crystal & space group & functional & remark & result & expt. \\
\hline
wurtzite indium arsenide & P6$_{3}$mc & AM05 & doubtful & elastic tensor component C$_{44}$ 21.28 GPa; ν (Hill average) 0.299; estimated Vickers hardness (empirical correlation) 3.781 GPa; longitudinal wave velocity of the polycrystalline aggregate 4.000 km s⁻¹; transverse sound velocity v$_{t}$ of the polycrystalline aggregate 2.142 km s⁻¹; elastic Debye temperature θ$_{D}$ 232.2 K & InAs (F-43m): Poisson's ratio 0.28 (polycrystal), Knoop hardness 380 kgf/mm² (25 g load, orientation-dependent), longitudinal speed of sound 4.35 km/s, transverse speed of sound 2.35 km/s; InAs (sphalerite, F-43m): Debye temperature 249 K (0 K) \\
GdCuZn & Imm2 & DFT-PBE & - & net spin moment 2.42 μ_B/atom & - \\